Computed values

crystal	functional	isotropic shear modulus [GPa]	orientation-averaged Young's modulus [GPa]	ν_iso	elastic constant C11 [GPa]	elastic constant C12 [GPa]	elastic constant C13 [GPa]	measured
half-Heusler HfCoSb	HSEsol	100	251	0.252	330	87.2	87.2	Young's modulus = 192 GPa (half-Heusler, polycrystal, spark plasma sintered, PEM)